Ca6SeS4 in C2/m | DFT-LDA (remark: doubtful: it includes the strain energy of another functional's geometry) | mixing enthalpy with respect to C2/m Ca6S5 and C2/m Ca6Se5: 3.761 meV/atom